Relaxed structures from a DFT study of interstitial Ti at the 30° Shockley partial in Ge (Fd-3m)

They can include metastable forms and reference structures, such as a clean host or a free molecule. Learned potentials proposed many of the starting structures, and made any amorphous part.

The defect in the perfect supercell (Ge576Ti, net moment 2.7 μB), relaxed in r2SCAN:
577
Lattice="20.8635 -19.6703 0 20.8635 19.6703 0 0 0 16.0607" pbc="T T T"
Ge 20.864 -17.21 0.001
Ge 23.181 -16.392 0.001
Ge 16.227 -13.93 0
Ge 23.179 -13.934 0.001
Ge 18.545 -13.112 0.001
Ge 25.496 -13.115 0.003
Ge 11.592 -10.653 0
Ge 18.543 -10.655 0
Ge 25.485 -10.657 0.005
Ge 13.909 -9.834 0
Ge 20.86 -9.835 0.001
Ge 27.798 -9.825 0.024
Ge 13.909 -7.376 0
Ge 20.86 -7.377 0
Ge 27.807 -7.368 0.004
Ge 9.274 -6.556 0
Ge 16.226 -6.556 0
Ge 23.177 -6.555 0.002
Ge 30.123 -6.546 0.019
Ge 9.274 -4.098 -0.001
Ge 16.227 -4.099 0
Ge 23.179 -4.097 0.001
Ge 30.126 -4.088 0.004
Ge 37.101 -4.088 0.006
Ge 4.639 -3.278 0
Ge 11.591 -3.279 0
Ge 18.544 -3.28 0.001
Ge 25.495 -3.275 0.002
Ge 32.44 -3.26 0.023
Ge 4.637 -0.82 0
Ge 11.592 -0.821 -0.001
Ge 18.546 -0.822 0
Ge 25.498 -0.818 0
Ge 32.453 -0.803 0.005
Ge 39.412 -0.814 0.002
Ge 0.003 0.003 0.001
Ge 6.954 -0.002 0
Ge 13.909 -0.003 0
Ge 20.863 -0.001 0.001
Ge 27.815 0.004 0.002
Ge 34.774 0.007 0.004
Ge 6.952 2.455 0.001
Ge 13.911 2.454 0.001
Ge 20.866 2.457 -0.001
Ge 27.819 2.462 0
Ge 34.773 2.465 0.001
Ge 9.27 3.27 0.001
Ge 16.23 3.269 0
Ge 23.183 3.279 0
Ge 30.135 3.283 0.001
Ge 37.091 3.282 0.001
Ge 9.269 5.728 0.007
Ge 16.238 5.726 0
Ge 23.186 5.736 -0.001
Ge 30.137 5.74 0
Ge 11.591 6.533 -0.001
Ge 18.552 6.553 -0.001
Ge 25.502 6.558 0
Ge 32.455 6.56 0.001
Ge 11.57 8.982 0.04
Ge 18.561 9.011 0
Ge 25.505 9.016 -0.001
Ge 20.876 9.837 0
Ge 27.821 9.837 0
Ge 13.935 12.328 0.038
Ge 20.871 12.294 0.001
Ge 27.821 12.295 -0.001
Ge 23.188 13.115 -0.001
Ge 23.186 15.573 0
Ge 18.556 16.399 0.002
Ge 13.964 9.799 0.093
Ge 19.704 -16.39 2.009
Ge 19.702 -13.933 2.008
Ge 26.655 -13.935 2.009
Ge 15.068 -13.111 2.009
Ge 22.02 -13.113 2.009
Ge 15.067 -10.653 2.008
Ge 22.015 -10.656 2.009
Ge 28.969 -10.658 2.017
Ge 10.433 -9.833 2.008
Ge 17.384 -9.834 2.008
Ge 24.33 -9.834 2.013
Ge 31.281 -9.825 2.025
Ge 10.433 -7.376 2.007
Ge 17.384 -7.377 2.007
Ge 24.333 -7.376 2.01
Ge 31.29 -7.37 2.015
Ge 12.75 -6.556 2.008
Ge 19.701 -6.557 2.008
Ge 26.649 -6.551 2.014
Ge 33.601 -6.544 2.025
Ge 5.798 -4.098 2.007
Ge 12.75 -4.098 2.007
Ge 19.703 -4.099 2.007
Ge 26.653 -4.094 2.011
Ge 33.616 -4.087 2.017
Ge 8.115 -3.279 2.008
Ge 15.068 -3.279 2.008
Ge 22.02 -3.278 2.009
Ge 28.969 -3.27 2.014
Ge 35.934 -3.271 2.011
Ge 1.162 -0.818 2.008
Ge 8.114 -0.821 2.007
Ge 15.069 -0.822 2.007
Ge 22.022 -0.82 2.007
Ge 28.975 -0.813 2.009
Ge 35.934 -0.813 2.01
Ge 3.479 0.001 2.008
Ge 10.432 -0.003 2.008
Ge 17.387 -0.003 2.008
Ge 24.339 0.001 2.009
Ge 31.291 0.011 2.013
Ge 38.252 0.004 2.009
Ge 3.477 2.458 2.008
Ge 10.431 2.454 2.009
Ge 17.39 2.454 2.008
Ge 24.342 2.459 2.007
Ge 31.295 2.467 2.009
Ge 38.25 2.462 2.009
Ge 5.794 3.277 2.009
Ge 12.75 3.269 2.01
Ge 19.706 3.276 2.008
Ge 26.659 3.28 2.008
Ge 33.613 3.284 2.009
Ge 12.748 5.727 2.013
Ge 19.71 5.734 2.007
Ge 26.661 5.738 2.007
Ge 33.614 5.741 2.008
Ge 15.071 6.528 2.011
Ge 8.109 6.554 2.011
Ge 22.027 6.557 2.007
Ge 28.978 6.56 2.008
Ge 22.031 9.014 2.008
Ge 28.979 9.017 2.007
Ge 17.418 9.845 2.01
Ge 24.347 9.836 2.008
Ge 17.397 12.302 2.013
Ge 24.345 12.294 2.007
Ge 19.715 13.119 2.009
Ge 26.662 13.115 2.007
Ge 19.712 15.576 2.009
Ge 22.029 16.395 2.008
Ge 15.116 8.984 2.081
Ge 20.863 -17.21 4.016
Ge 23.181 -16.392 4.016
Ge 16.226 -13.931 4.016
Ge 23.179 -13.934 4.016
Ge 18.544 -13.112 4.016
Ge 25.496 -13.114 4.017
Ge 11.591 -10.653 4.015
Ge 18.541 -10.655 4.016
Ge 25.491 -10.656 4.017
Ge 13.908 -9.834 4.016
Ge 20.857 -9.834 4.017
Ge 27.807 -9.833 4.021
Ge 13.908 -7.376 4.015
Ge 20.859 -7.377 4.016
Ge 27.811 -7.375 4.017
Ge 9.274 -6.556 4.015
Ge 16.226 -6.557 4.016
Ge 23.175 -6.555 4.018
Ge 30.128 -6.551 4.021
Ge 9.274 -4.098 4.014
Ge 16.227 -4.099 4.014
Ge 23.178 -4.097 4.016
Ge 30.133 -4.092 4.017
Ge 37.095 -4.092 4.017
Ge 4.64 -3.277 4.015
Ge 11.592 -3.279 4.015
Ge 18.544 -3.28 4.015
Ge 25.494 -3.275 4.019
Ge 32.45 -3.268 4.021
Ge 4.638 -0.819 4.015
Ge 11.592 -0.822 4.015
Ge 18.547 -0.823 4.014
Ge 25.498 -0.817 4.016
Ge 32.454 -0.811 4.016
Ge 39.411 -0.816 4.016
Ge 0.002 0.002 4.016
Ge 6.955 -0.001 4.015
Ge 13.91 -0.004 4.016
Ge 20.863 -0.001 4.016
Ge 27.815 0.005 4.018
Ge 34.773 0.006 4.017
Ge 6.954 2.457 4.015
Ge 13.911 2.453 4.016
Ge 20.866 2.457 4.014
Ge 27.818 2.462 4.016
Ge 34.773 2.463 4.016
Ge 9.271 3.276 4.016
Ge 16.23 3.269 4.017
Ge 23.183 3.279 4.015
Ge 30.135 3.284 4.017
Ge 37.091 3.282 4.016
Ge 9.27 5.734 4.017
Ge 16.236 5.726 4.022
Ge 23.186 5.736 4.014
Ge 30.137 5.741 4.015
Ge 11.587 6.554 4.017
Ge 18.551 6.555 4.015
Ge 25.502 6.558 4.015
Ge 32.454 6.56 4.016
Ge 11.586 9.012 4.021
Ge 18.56 9.013 4.022
Ge 25.505 9.016 4.014
Ge 13.897 9.846 4.034
Ge 20.875 9.837 4.017
Ge 27.821 9.837 4.015
Ge 13.912 12.303 4.02
Ge 20.871 12.295 4.016
Ge 27.82 12.295 4.014
Ge 16.231 13.12 4.017
Ge 23.188 13.116 4.015
Ge 23.186 15.574 4.015
Ge 18.549 16.396 4.016
Ge 19.704 -16.39 6.024
Ge 19.703 -13.933 6.023
Ge 26.656 -13.935 6.023
Ge 15.067 -13.111 6.024
Ge 22.02 -13.113 6.024
Ge 15.066 -10.654 6.023
Ge 22.017 -10.655 6.023
Ge 28.97 -10.656 6.023
Ge 10.433 -9.834 6.023
Ge 17.383 -9.834 6.024
Ge 24.333 -9.834 6.024
Ge 31.286 -9.832 6.023
Ge 10.433 -7.376 6.022
Ge 17.384 -7.377 6.023
Ge 24.335 -7.376 6.023
Ge 31.294 -7.374 6.023
Ge 12.75 -6.557 6.023
Ge 19.701 -6.557 6.024
Ge 26.652 -6.553 6.024
Ge 33.609 -6.547 6.023
Ge 5.799 -4.097 6.022
Ge 12.751 -4.099 6.022
Ge 19.703 -4.099 6.023
Ge 26.655 -4.096 6.024
Ge 33.614 -4.09 6.023
Ge 8.116 -3.278 6.022
Ge 15.068 -3.281 6.023
Ge 22.019 -3.277 6.024
Ge 28.972 -3.274 6.024
Ge 35.933 -3.272 6.023
Ge 1.161 -0.818 6.022
Ge 8.115 -0.82 6.022
Ge 15.07 -0.824 6.022
Ge 22.022 -0.82 6.023
Ge 28.976 -0.816 6.023
Ge 35.933 -0.815 6.023
Ge 3.478 0.001 6.023
Ge 10.432 -0.002 6.023
Ge 17.388 -0.006 6.023
Ge 24.339 0.002 6.024
Ge 31.293 0.007 6.024
Ge 38.251 0.004 6.023
Ge 3.477 2.458 6.023
Ge 10.432 2.456 6.022
Ge 17.392 2.451 6.022
Ge 24.342 2.46 6.023
Ge 31.295 2.464 6.023
Ge 38.25 2.462 6.023
Ge 5.794 3.277 6.023
Ge 12.75 3.274 6.023
Ge 19.707 3.276 6.023
Ge 26.658 3.281 6.024
Ge 33.613 3.282 6.024
Ge 12.751 5.733 6.022
Ge 19.71 5.734 6.022
Ge 26.661 5.739 6.022
Ge 33.614 5.74 6.023
Ge 8.109 6.556 6.023
Ge 15.068 6.554 6.023
Ge 22.027 6.556 6.023
Ge 28.977 6.56 6.023
Ge 15.076 9.013 6.023
Ge 22.034 9.014 6.022
Ge 28.98 9.017 6.022
Ge 17.392 9.839 6.023
Ge 24.349 9.837 6.022
Ge 17.392 12.297 6.022
Ge 24.346 12.294 6.021
Ge 19.71 13.117 6.023
Ge 26.663 13.115 6.022
Ge 19.709 15.575 6.022
Ge 22.026 16.395 6.023
Ge 20.863 -17.21 8.03
Ge 23.181 -16.391 8.031
Ge 16.227 -13.931 8.03
Ge 23.179 -13.934 8.03
Ge 18.544 -13.112 8.031
Ge 25.496 -13.113 8.03
Ge 11.592 -10.654 8.03
Ge 18.542 -10.655 8.03
Ge 25.493 -10.656 8.029
Ge 13.909 -9.834 8.031
Ge 20.858 -9.835 8.031
Ge 27.808 -9.833 8.028
Ge 13.909 -7.377 8.03
Ge 20.86 -7.377 8.03
Ge 27.812 -7.375 8.029
Ge 9.275 -6.556 8.031
Ge 16.226 -6.557 8.031
Ge 23.176 -6.555 8.03
Ge 30.128 -6.551 8.025
Ge 9.275 -4.098 8.029
Ge 16.227 -4.1 8.03
Ge 23.178 -4.098 8.03
Ge 30.134 -4.093 8.03
Ge 37.096 -4.092 8.028
Ge 4.64 -3.277 8.03
Ge 11.592 -3.28 8.03
Ge 18.544 -3.281 8.031
Ge 25.495 -3.275 8.03
Ge 32.45 -3.269 8.028
Ge 4.638 -0.819 8.03
Ge 11.592 -0.822 8.029
Ge 18.547 -0.823 8.03
Ge 25.498 -0.818 8.03
Ge 32.455 -0.812 8.029
Ge 39.411 -0.816 8.03
Ge 0.002 0.002 8.03
Ge 6.955 -0.001 8.03
Ge 13.91 -0.005 8.029
Ge 20.863 -0.001 8.031
Ge 27.815 0.004 8.03
Ge 34.773 0.005 8.03
Ge 6.954 2.457 8.03
Ge 13.912 2.453 8.027
Ge 20.866 2.457 8.03
Ge 27.818 2.462 8.03
Ge 34.773 2.463 8.03
Ge 9.272 3.275 8.03
Ge 16.23 3.269 8.028
Ge 23.183 3.279 8.031
Ge 30.135 3.283 8.03
Ge 37.091 3.282 8.031
Ge 9.271 5.733 8.028
Ge 16.236 5.726 8.023
Ge 23.186 5.736 8.03
Ge 30.137 5.74 8.03
Ge 11.588 6.553 8.028
Ge 18.551 6.555 8.03
Ge 25.502 6.558 8.031
Ge 32.455 6.559 8.031
Ge 11.586 9.011 8.024
Ge 18.561 9.013 8.023
Ge 25.506 9.015 8.03
Ge 13.898 9.845 8.014
Ge 20.876 9.837 8.028
Ge 27.822 9.837 8.03
Ge 13.914 12.303 8.024
Ge 20.872 12.295 8.027
Ge 27.821 12.294 8.03
Ge 16.232 13.12 8.029
Ge 23.188 13.116 8.029
Ge 23.186 15.574 8.029
Ge 18.55 16.396 8.03
Ge 19.704 -16.39 10.038
Ge 19.703 -13.933 10.038
Ge 26.656 -13.935 10.037
Ge 15.068 -13.111 10.039
Ge 22.021 -13.113 10.039
Ge 15.068 -10.654 10.038
Ge 22.016 -10.655 10.037
Ge 28.97 -10.659 10.03
Ge 10.433 -9.834 10.038
Ge 17.385 -9.835 10.039
Ge 24.332 -9.833 10.035
Ge 31.282 -9.825 10.02
Ge 10.434 -7.376 10.037
Ge 17.385 -7.377 10.038
Ge 24.334 -7.375 10.037
Ge 31.29 -7.371 10.029
Ge 12.751 -6.556 10.038
Ge 19.702 -6.557 10.039
Ge 26.65 -6.552 10.034
Ge 33.601 -6.544 10.021
Ge 5.798 -4.098 10.037
Ge 12.751 -4.099 10.037
Ge 19.704 -4.1 10.038
Ge 26.654 -4.094 10.037
Ge 33.617 -4.087 10.03
Ge 8.115 -3.279 10.037
Ge 15.068 -3.28 10.038
Ge 22.02 -3.278 10.039
Ge 28.97 -3.271 10.034
Ge 35.935 -3.271 10.035
Ge 1.162 -0.817 10.037
Ge 8.114 -0.821 10.037
Ge 15.069 -0.823 10.037
Ge 22.023 -0.82 10.038
Ge 28.975 -0.813 10.037
Ge 35.934 -0.814 10.037
Ge 3.479 0.001 10.038
Ge 10.432 -0.004 10.037
Ge 17.387 -0.004 10.038
Ge 24.34 0.001 10.039
Ge 31.292 0.009 10.034
Ge 38.252 0.004 10.038
Ge 3.477 2.459 10.037
Ge 10.431 2.453 10.036
Ge 17.39 2.453 10.036
Ge 24.343 2.459 10.038
Ge 31.295 2.466 10.037
Ge 38.25 2.462 10.038
Ge 5.795 3.277 10.038
Ge 12.75 3.268 10.036
Ge 19.706 3.276 10.038
Ge 26.659 3.28 10.039
Ge 33.614 3.282 10.038
Ge 12.749 5.725 10.031
Ge 19.71 5.734 10.036
Ge 26.662 5.737 10.037
Ge 33.614 5.74 10.038
Ge 15.072 6.527 10.036
Ge 8.11 6.554 10.035
Ge 22.027 6.557 10.038
Ge 28.978 6.559 10.038
Ge 15.117 8.983 9.965
Ge 22.031 9.015 10.036
Ge 28.98 9.017 10.037
Ge 17.419 9.845 10.036
Ge 24.348 9.837 10.037
Ge 17.399 12.302 10.032
Ge 24.346 12.294 10.036
Ge 19.717 13.119 10.036
Ge 26.663 13.115 10.038
Ge 19.713 15.577 10.035
Ge 22.029 16.396 10.037
Ge 20.864 -17.21 12.045
Ge 23.181 -16.392 12.046
Ge 16.227 -13.931 12.046
Ge 23.179 -13.934 12.046
Ge 18.545 -13.112 12.046
Ge 25.497 -13.115 12.045
Ge 11.592 -10.653 12.045
Ge 18.544 -10.655 12.046
Ge 25.486 -10.656 12.042
Ge 13.909 -9.834 12.046
Ge 20.861 -9.835 12.046
Ge 27.799 -9.826 12.025
Ge 13.909 -7.376 12.045
Ge 20.861 -7.377 12.046
Ge 27.807 -7.369 12.043
Ge 9.275 -6.556 12.045
Ge 16.227 -6.557 12.046
Ge 23.177 -6.555 12.046
Ge 30.123 -6.546 12.026
Ge 9.274 -4.098 12.045
Ge 16.227 -4.099 12.045
Ge 23.179 -4.097 12.046
Ge 30.127 -4.088 12.043
Ge 37.102 -4.088 12.039
Ge 4.64 -3.278 12.045
Ge 11.592 -3.279 12.045
Ge 18.544 -3.28 12.046
Ge 25.495 -3.275 12.046
Ge 32.441 -3.261 12.026
Ge 4.637 -0.82 12.045
Ge 11.592 -0.822 12.045
Ge 18.547 -0.823 12.045
Ge 25.499 -0.818 12.046
Ge 32.453 -0.803 12.042
Ge 39.413 -0.814 12.044
Ge 0.004 0.003 12.045
Ge 6.955 -0.003 12.045
Ge 13.91 -0.004 12.045
Ge 20.863 -0.001 12.046
Ge 27.816 0.003 12.046
Ge 34.774 0.006 12.044
Ge 6.952 2.454 12.045
Ge 13.912 2.453 12.043
Ge 20.866 2.457 12.045
Ge 27.819 2.461 12.046
Ge 34.773 2.464 12.046
Ge 9.271 3.27 12.044
Ge 16.23 3.269 12.045
Ge 23.183 3.278 12.046
Ge 30.136 3.282 12.046
Ge 37.092 3.282 12.046
Ge 9.269 5.727 12.039
Ge 16.238 5.727 12.046
Ge 23.186 5.736 12.045
Ge 30.137 5.74 12.045
Ge 11.591 6.532 12.045
Ge 18.552 6.553 12.046
Ge 25.503 6.558 12.045
Ge 32.455 6.559 12.046
Ge 11.569 8.982 12.003
Ge 18.562 9.011 12.045
Ge 25.505 9.016 12.044
Ge 13.963 9.8 11.953
Ge 20.877 9.837 12.045
Ge 27.822 9.837 12.045
Ge 13.934 12.33 12.005
Ge 20.872 12.295 12.043
Ge 27.821 12.295 12.045
Ge 16.252 13.125 12.046
Ge 23.189 13.116 12.045
Ge 23.186 15.573 12.044
Ge 18.556 16.399 12.044
Ge 19.706 -16.389 14.054
Ge 19.704 -13.931 14.054
Ge 26.649 -13.942 14.054
Ge 15.068 -13.111 14.054
Ge 22.022 -13.113 14.054
Ge 15.068 -10.654 14.053
Ge 22.019 -10.655 14.054
Ge 28.888 -10.684 14.056
Ge 31.19 -9.873 14.053
Ge 10.433 -9.833 14.053
Ge 17.385 -9.834 14.054
Ge 24.335 -9.832 14.055
Ge 10.433 -7.376 14.053
Ge 17.385 -7.377 14.053
Ge 24.336 -7.375 14.054
Ge 31.249 -7.341 14.051
Ge 12.75 -6.556 14.053
Ge 19.702 -6.557 14.054
Ge 26.652 -6.552 14.055
Ge 33.611 -6.437 14.054
Ge 5.798 -4.098 14.052
Ge 12.751 -4.098 14.053
Ge 19.703 -4.099 14.053
Ge 26.654 -4.094 14.054
Ge 33.617 -3.999 14.055
Ge 8.115 -3.278 14.053
Ge 15.068 -3.28 14.053
Ge 22.02 -3.278 14.054
Ge 28.971 -3.273 14.055
Ge 35.961 -3.26 14.054
Ge 1.16 -0.819 14.053
Ge 8.114 -0.821 14.053
Ge 15.069 -0.822 14.052
Ge 22.023 -0.82 14.053
Ge 28.975 -0.814 14.054
Ge 35.938 -0.802 14.054
Ge 3.478 -0.001 14.053
Ge 10.432 -0.003 14.053
Ge 17.387 -0.005 14.053
Ge 24.339 0.001 14.054
Ge 31.292 0.007 14.055
Ge 38.257 0.009 14.054
Ge 3.474 2.456 14.053
Ge 10.43 2.454 14.052
Ge 17.391 2.452 14.052
Ge 24.342 2.459 14.053
Ge 31.295 2.465 14.053
Ge 38.252 2.466 14.054
Ge 5.792 3.271 14.053
Ge 12.75 3.267 14.053
Ge 19.707 3.275 14.053
Ge 26.659 3.281 14.054
Ge 33.613 3.282 14.054
Ge 12.751 5.724 14.052
Ge 19.711 5.733 14.052
Ge 26.661 5.738 14.053
Ge 33.614 5.74 14.053
Ge 8.11 6.53 14.054
Ge 15.068 6.534 14.054
Ge 22.028 6.557 14.053
Ge 28.978 6.56 14.053
Ge 15.117 8.983 14.053
Ge 22.033 9.014 14.052
Ge 28.979 9.017 14.053
Ge 17.412 9.845 14.054
Ge 24.348 9.837 14.053
Ti 12.751 10.659 14.051
Ge 17.401 12.299 14.052
Ge 24.346 12.294 14.052
Ge 19.718 13.119 14.053
Ge 26.663 13.115 14.053
Ge 19.711 15.576 14.052
Ge 22.028 16.394 14.053
Ge 16.252 13.124 16.059
